compound, space group, case, functional, result
Y₅N (112̄0), No. 166, d_slab = 6.9 Å, r²SCAN, electronic DOS in a window of about ±0.2 eV centered on the Fermi energy 1.397 states/eV per atom
MgCd₃SSe₃ (010), No. 8, d_slab = 6.4 Å, PET-MAD-S 1.6 (machine-learned potential), surface energy γ 0.4 J/m²